Computed values

According to G0W0 with spin-orbit coupling, pyroxene-type BiGaO3 has a computed Eg of 3.34 eV. At the r²SCAN level, Zr2N [Pmmn] shows a ρ of 6.66 g/cm^3, a signed distance to the hull of all other phases (positive above) of 82 meV atom⁻¹, a cohesive energy per atom of 6.69 eV/atom and a total DOS at the Fermi energy of 0.69 per eV per atom. According to r²SCAN, Mn3Co8Si5 [Pm-3m] has a shear modulus of elasticity of 128 GPa and an E-modulus of 326 GPa. At the derived from HSE06, and from the study of a defect (r2SCAN, against HSE06's band edges) level, substitutional vanadium on the Si site in Mg2GeSiN4 [Pmn2_1] shows a depth of the V acceptor level from the nearest band edge of 0.35 eV.